Computed values

Crystal, Symmetry, System, Method, Remark, Result
ordered In0.25Ga0.75Se, -, "neutral In vacancy in a sheet, supercell of 32 atoms", r²SCAN+rVV10, doubtful, electron affinity 6.0 eV
NbFe4B2, Cmmm, "(100) surface, 8.4 Å film", PBEsol, -, work function 4.7 eV
LiLa2NbO6, P21/c, "(010) surface, 5.8 Å film", HSE06, -, mean distance to the nearest neighbour 1.986 Å; distance between the film's outermost nuclei 5.138 Å; shortest distance between two atoms 1.859 Å
BaPd2SnSb, P21/m, "(010) surface, 9.3 Å film", WC, doubtful, density of states within about 0.2 eV of the Fermi level 0.686 states/eV per atom
SiC, "P3m1, #156", "Li atom occupying a Si lattice site (site 5 of 5), 1 out of 35", r²SCAN+rVV10, -, net spin moment of the cell 3 μB; largest spin moment on one atom 0.381 μB
NpN, Fm-3m, "(001) surface, 4.8 Å film", LDA, -, density of states within about 0.2 eV of the Fermi level 3.057 states/eV per atom; spin polarisation near the Fermi level 95.93 %
BaFe2Al9, "P6/mmm, #191", "Pt atom occupying a Fe lattice site, 1 out of 4", r2SCAN, -, substitution energy -2.4 eV
Pb4CdS5, "I4/m, #87", "(100) facet, 9.2 Å thin film", LDA, -, ionization potential 4.8 eV
Rh2ZnGe, P4/mmm, "(110) surface, 4.2 Å film", HSE06, -, density of states within about 0.2 eV of the Fermi level 0.473 states/eV per atom
Fe3Sn2Ge, "P6/mmm, #191", "As atom occupying a Ge lattice site, 1 out of 6", SCAN+rVV10, not the ground state, density of states within about 0.4 eV of the Fermi level 0.528 states/eV per atom; spin polarisation near the Fermi level -10.26 %; net spin moment of the cell 44.2 μB; largest spin moment on one atom 2.605 μB
Nb2CoIrPb2, "P-4m2, #115", -, HISS, -, hole mass (harmonic mean over directions) 0.449 m_e; shear modulus (Hill average) 71.39 GPa; Young's modulus (Hill average) 189.2 GPa; energy of mixing from NbIrPb and NbCoPb in the F-43m structure 18.44 meV/atom; Poisson's ratio (Hill average) 0.325; longitudinal speed of sound in a polycrystal 4.711 km/s
TiSe, "P-6m2, #187", -, HISS, -, calculated band gap 0.0 eV
ordered GeS0.5Te0.5, "P2_1/m, #11", -, HSEsol+SOC, -, calculated band gap 0.7 eV
BaSrAgB2S6, "Cm, #8", -, WC, -, volume 22 Å³ per atom
CaSnGe3O9, "C2, #5", -, HSE06, -, density 4.729 g/cm³; mean distance to the nearest neighbour 1.814 Å; lattice constant a 7.362 Å; lattice constant b 11.32 Å; lattice constant c 4.931 Å; β of the conventional cell 117.2 °
Heusler ScPd2Sn, -, "Ta atom occupying a Sc lattice site, 1 out of 8", AM05, doubtful: it includes the strain energy of another functional's geometry, substitution energy 2.1 eV
ReSeTe, -, "neutral antisite Te on the Se sublattice (site 2 of 2) in a sheet, pure-element reservoirs, 36-atom supercell", r²SCAN+D3(BJ), doubtful: it includes the strain energy of another functional's geometry, formation energy 0.6 eV
MgMn2Rh3, "P4/mmm, #123", "Sn atom occupying a Mg lattice site, 1 out of 4", r2SCAN, -, substitution energy -0.9 eV
WMoSSe3, "P2_1/m, #11", -, GLLB-SC, -, calculated smallest direct gap 1.738 eV
CdPbAs2, "I-42d, #122", "neutral As vacancy, pure-element reservoirs, 32-atom supercell", PBEsol, -, formation energy 0.4 eV
Sb6STe8, -, "neutral antisite S on the Sb sublattice (site 3 of 3) in a sheet, pure-element reservoirs, 30-atom supercell", PBEsol, -, formation energy 1.5 eV
Ti4PdS8, "C2/m, #12", "Cl atom occupying a S lattice site (site 1 of 3), 1 out of 16", PET-OMat-S (machine-learned potential), -, substitution energy -0.7 eV
MgCu2SiSTe3, Cm, "I substituting for Te (site 1 of 2), 1 in 12", PET-OMat-S (machine-learned potential), -, substitution energy 0.7 eV
Cs2TlSb, "Imm2, #44", -, PET-MAD-S 1.6 (machine-learned potential), -, volume 45 Å³ per atom
Mg2GeSe4, I-42m, "(101) surface, 10.5 Å film", HSE06, -, ionization potential 6.8 eV
NiSi, "Pmmn, #59", "Sb atom occupying a Si lattice site, 1 out of 16", HSE06, -, substitution energy 2.2 eV
Ti2VAu, "P4_2/mmc, #131", -, r2SCAN, -, density of states within about 0.4 eV of the Fermi level 0.956 states/eV per atom
Hf3Si2, "P4/mbm, #127", "Fe atom occupying a Hf lattice site (6-fold site), 1 out of 18", r²SCAN+rVV10, doubtful: it includes the strain energy of another functional's geometry, substitution energy 2.5 eV
Ca3Ru4Ge4, I-43m, "Ga substituting for Ge, 1 in 12", AM05, doubtful: it includes the strain energy of another functional's geometry, substitution energy 0.6 eV
CsLaTe2, R3m, "(11-20) surface, 11.7 Å film", SG4, -, ionization potential 3.9 eV
ordered Hf0.6Ti0.4C, "C2/m, #12", "Ag atom occupying a Ti lattice site, 1 out of 6", optB88-vdW, -, density of states within about 0.4 eV of the Fermi level 0.246 states/eV per atom
Sc2Co3Al, P63/mmc, "(10-10) surface, 13.0 Å film", HSE06, doubtful, work function 3.5 eV